Computed values

A surface Hf atom (bonded to 6 O, and to O of the adsorbate; 1.6 Å below the adsorbate-free surface's top heavy atom) beside the adsorbed product of the step Ru(chd)(CO)3 → Ru(chd)(CO)2* + CO (chd = 1,3-cyclohexadiene) on hydroxylated monoclinic HfO2(-111), with 2.3 terminal OH and 2.3 bridging OH per nm² (coverage 0.76 per nm²) was studied in r2SCAN on r2SCAN+rVV10 geometries (remark: the product may have lower forms), where its Hf Bader charge (ground state) equals 2.68 e and its Q_Bader of Hf (final state, incl. core-hole charge) equals 2.81 e.
The reaction O-Zr(NMe2)3* + NH3 → O-Zr(NH2)(NMe2)2* + HNMe2 (co-reactant's ligand exchange; following O-H* + Zr(NMe2)4 → O-Zr(NMe2)3* + HNMe2; the grafted Zr is bonded to one O and one OH of the surface) on α-cristobalite SiO2(101) with 4.9 Q3 silanols (single Si-OH) per nm² (surface cell area 1.63 nm²) was studied in r2SCAN+rVV10 (remark: this method missed its lab check on barriers; a barrierless path may exist; a lower path may exist), where its ΔE‡ (from the adsorbed state) equals 1.09 eV and its apparent activation energy (TS relative to the separated reactants) equals 0.33 eV.
Within DFT (r2SCAN), the 36 In atoms in In-Ga-Zn oxide (amorphous, 3:1:2 metal atomic ratio) (quenched, defect-free, sample ID 3) (remark: not checked against measurements; a learned potential made the glass) is found to have a width (standard deviation) of the distribution of initial-state 1s shifts over indium atoms of 0.24 eV, a most negative In 1s core-level binding-energy shift from the average (initial-state approximation) of -0.56 eV and a max. initial-state In 1s BE shift (vs. the mean of these In atoms) of 0.43 eV.
Within PBEsol at r2SCAN's lattice, Au on Si's site next to C on Si's site in diamond cubic Si [Fd-3m] (charge +1, Cs but nearly C3v symmetry) is found to have a C–Si separation averaged over 3 neighbours of the defect's carbon atom (64-site supercell, single-k-point sampling) of 1.951 angstrom.
Within r2SCAN+rVV10, the reaction OH(surface) + 1/2 Cl2(g) → Cl(surface) + 1/2 O2(g) + 1/2 H2(g) on restructured amorphous InGaZnO4 bearing OH groups, of which 1.7 per nm² have been replaced with chlorine (surface unit cell of 1.16 nm²) (remark: not checked against measurements; one patch of a glass that a learned potential made) is found to have a coverage-averaged reaction energy, 0 → this coverage of 0.73 eV.
Within r2SCAN+rVV10, the reaction HfCpCl3 → Hf(C5H5)Cl2* + Cl* (HfCpCl3 = trichloro(cyclopentadienyl)hafnium) at a full inhibitor layer of (dimethylamino)trimethylsilane (bound by SiMe3(NMe2) → SiC5H14N* + ½ H2; 1.9 per nm²), less one molecule per cell, on clean (0001) facet of Ru (1.57 nm² surface unit cell) (remark: an unconfirmed saddle) is found to have a length of the reacting Hf–Cl bond in the transition-state structure of 3.16 angstrom, a length of the reacting Hf–Ru bond in the transition-state structure of 2.63 angstrom and a length of the reacting Cl–Ru bond in the transition-state structure of 2.47 angstrom.
Ru_i in amorphous Ga2O3 (average of the lowest-energy sites of the cells) was studied in HSE06 on r2SCAN geometries (remark: not checked against measurements; a learned potential made the glass; an electronic state is unsure), where its (3+/1+) defect level above the top of the valence band equals 2.79 eV.
The reaction [C4H12NSi]H* + MoCl5 → [C4H12NSi]MoCl4* + HCl at a full inhibitor layer of bis(dimethylamino)dimethylsilane (bound by SiMe2(NMe2)2 + 2 H* → SiC4H13N* + C2H7N; 2.0 per nm²), less one molecule per cell, on amorphous WO3 with 4.1 OH/nm² (model of the native oxide on W) (lateral cell area 1.46 nm², under 10 Pa of gas) was studied in transition-state theory on HSE06-D3(BJ)//r2SCAN+rVV10 (remark: not checked against measurements; from a constrained structure, not a true saddle; one patch of a glass that a learned potential made; with estimated vibrations), where its base-10 logarithm of the unimolecular rate constant from the adsorbed state in s⁻¹ at 400 °C equals -12.4.
Within HSE06 ΔSCF on r2SCAN+rVV10 geometries, a C atom (in a molecule with no bond to the surface; bonded to 3 H and C; one of 2 alike) of intact adsorbed iPrOH on α-Al2O3 (0001) (hydroxylated, bridging OH: 15.3 nm⁻²) (adsorbed at an areal density of 0.73/nm²) is found to have a BE(C 1s) relative to E_vac of the surface prior to adsorption (single-line experimental calibration) of 289.62 eV.
Within RPBE, the Rh_Co defect in face-centered cubic Co is found to have a local magnetic moment on the solute atom of 0.6 μB and a defect-induced magnetic moment change ΔM of -1.0 μB.
Within HSE06 on r2SCAN+rVV10 geometries, 2D NbOBr2 (monolayer, NbOI2 prototype) (+2% in-plane biaxial strain, relaxed starting from a polar phase) (remark: not checked against measurements) is found to have a valence band maximum relative to the vacuum above (at X) of -6.338 eV and a conduction band minimum at Y relative to the top vacuum level of -4.409 eV.
the gas-phase reaction Al(CH3CH(CH3)O)(C2H5)2 → Al(CH3CH(CH3)O)(C2H5)(CH2) + CH3 was studied in r2SCAN-D4//PBE0-D3(BJ) (remark: not checked against measurements), where its ΔH_rxn at 298 K equals 311.0 kJ/mol.
The Cl_N defect in hexagonal BN was studied in DD-RSH-CAM (remark: a further charge may be stable), where its most positive stable charge state equals 2 e and its minimum stable charge state equals -2 e.
the gas-phase ion-pair formation e⁻ + MoMeF4 → MoMeF3⁺ + F⁻ + e⁻ was studied in r2SCAN-D4//ωB97X-D3(BJ) (remark: not checked against measurements), where its 0 K thermochemical threshold energy equals 9.61 eV.
A freestanding 1.78 nm thick membrane with (110) surface orientation, made of Mo [Im-3m, #229] (8 monolayers) was studied in DFT (r2SCAN), where its g(E_F), electronic density of states per atom at the Fermi level equals 0.672 states/(eV atom).
Within LAK ΔSCF on r2SCAN geometries, an O atom (bonded to 1 Ti at 1.97 Å and 3 Hf at 2.10 to 2.82 Å; 3.1 Å from the defect's centre; 2.1 Å into the monoclinic HfO2(010) from the electrode's outer plane) at an N vacancy (in the electrode's outer plane) in a stack of stack of HfO2 (monoclinic, (010) orientation) between TiN(001) electrodes with its oxygen content raised by 3.7 atoms/nm² (remark: atoms' shifts narrowly missed their lab check; one small model of the interface; the shift's zero is unsure by a few tenths of an eV) is found to have an O 1s binding energy shift referenced to the average in defect-free monoclinic HfO2(010) at 3–5.5 Å from the metal of -0.37 eV.